Crystal  Symmetry  System  Functional  Work function [eV]  observed
VO$_2$ (0001) surface  P$\bar{3}$m1  -  r2SCAN  6.70  VO2 (P21/c): work function = 4.81 eV
DyGaAl (10$\bar{1}$3) surface  P6$_3$/mmc  -  r2SCAN  3.63  -
Si13As9  P2/m  (101) surface  r2SCAN  5.01  -
Nb6AlSn  Pm-3  (201) surface  PBEsol  4.10  -
Na$_2$AgSb$_2$ (31$\bar{1}$) surface  C2/m  -  r²SCAN+rVV10  4.12  -
Hf$_2$Mo$_2$C$_3$ (31$\bar{1}$) surface  C2/m  -  r2SCAN  3.77  -
LiLaMg$_2$ (112) surface  P4/nmm  -  r2SCAN  3.20  -
Y2RuB6  Pbam  (210) surface  r2SCAN  3.42  -
Hf2Zr2CuAu  P4/mmm  (001) surface  r2SCAN  4.44  -
ScTi$_2$Ru$_3$ (213) surface  P4/mmm  -  PBEsol  3.81  -
LiRhPdSb (112) surface  P4/nmm  -  r2SCAN  4.16  -
Hf$_2$TaPt$_6$ (100) surface  Cmcm  -  r2SCAN  4.83  -
NiSc$_6$N$_4$ (112) surface  I4/mmm  spin-unpolarized  r2SCAN  2.73  -
HfTi$_2$Nb$_4$ (10$\bar{1}$7) surface  R$\bar{3}$m  -  r2SCAN  4.38  -
Co$_5$Te$_8$ (10$\bar{1}$0) surface  P$\bar{3}$m1  -  r2SCAN  4.78  -
SiP (100) surface  C2/m  -  r2SCAN  4.24  -